formula & system & method & remark & Bader charge of Ni (ground state) [e] & Bader charge of Ni (with the core hole, counting its charge) [e] \\
\hline
clean NiAl(110) & surface Ni atom (bonded to H, 6 Al and 4 Ni, and to B of the adsorbate; 0.1 Å below the adsorbate-free surface's top heavy atom) beside reacted B2H6 (split into B2H5 (on Al and Ni) and H (on Ni)), coverage 1.08 per nm² & r²SCAN on r²SCAN+rVV10 geometries & other products may be lower & -1.34 & -0.60 \\